crystal; space group; case; theory; result; measured
ScIr3; Pm-3m, No. 221; in the TiIr3 lattice; HSE06; lowest optical phonon frequency at Γ (imaginary shown as negative) 149.7 cm⁻¹; -
TiN2O6F2; P-3, No. 147; -; HSE06+D3; lowest optical phonon frequency at Γ (imaginary shown as negative) 140.6 cm⁻¹; -
GaAlNAs; R3m; on the lattice of GaAlNP; PBEsol; lowest optical phonon frequency at Γ (imaginary shown as negative) 43.98 cm⁻¹; -
Sc3GaO6; Cmc21, No. 36; under 12 GPa; PBEsol; "lowest optical phonon frequency at Γ (imaginary shown as negative) 103.3 cm⁻¹; one-third of the trace of the high-frequency dielectric tensor 4.809; mean long-wavelength refractive index 2.193"; -
Cu2InGaTe4; I-42m; +1% biaxial strain in the (001) plane; PET-MAD-S 1.6 (machine-learned potential); lowest optical phonon frequency at Γ (imaginary shown as negative) 52.36 cm⁻¹; -
rock-salt InAs; Fm-3m; -4.5% uniaxial strain along [110], other dimensions held; PET-MAD-S 1.6 (machine-learned potential); lowest optical phonon frequency at Γ (imaginary shown as negative) 99.88 cm⁻¹; -
Al2B3N4Sb; Imm2, No. 44; -; PBEsol; lowest optical phonon frequency at Γ (imaginary shown as negative) 65.44 cm⁻¹; -
ordered In0.5Ga0.5P0.5Sb0.5; R3m, No. 160; -; PBEsol; lowest optical phonon frequency at Γ (imaginary shown as negative) 29.40 cm⁻¹; -
Mg2SrO3; P-3m1, No. 164; -; LDA; lowest optical phonon frequency at Γ (imaginary shown as negative) 137.4 cm⁻¹; -
Ag2Cu3Al2; C2/m, No. 12; -; PET-MAD-S 1.6 (machine-learned potential); lowest optical phonon frequency at Γ (imaginary shown as negative) 86.77 cm⁻¹; -
Sr5CdO6; C2/m; -; r2SCAN; "lowest optical phonon frequency at Γ (imaginary shown as negative) 79.60 cm⁻¹; one-third of the trace of the high-frequency dielectric tensor 3.816; mean long-wavelength refractive index 1.953"; -
TaNbC; Fmmm; -; r2SCAN; lowest optical phonon frequency at Γ (imaginary shown as negative) 143.7 cm⁻¹; -
Pb5C4Ge; Cm, No. 8; -; PET-OMAD-S (machine-learned potential); lowest optical phonon frequency at Γ (imaginary shown as negative) 44.00 cm⁻¹; -
NbVMo; P3m1, No. 156; -; HSE06; lowest optical phonon frequency at Γ (imaginary shown as negative) 196.8 cm⁻¹; -
MgIrCuGa; F-43m, No. 216; -; BLYP; lowest optical phonon frequency at Γ (imaginary shown as negative) 90.65 cm⁻¹; -
hexagonal Ga2S3; -; +1% (0001) biaxial strain; r2SCAN; "lowest optical phonon frequency at Γ (imaginary shown as negative) 45.17 cm⁻¹; one-third of the trace of the high-frequency dielectric tensor 5.397; mean long-wavelength refractive index 2.323; ne − no 0.026"; "unstrained Ga2S3 (β, monoclinic, Cc): size of the birefringence = 0.0239 (single crystal); unstrained Ga2S3 (γ, F-43m): electronic permittivity = 5.8 (298 K, infrared reflectivity)"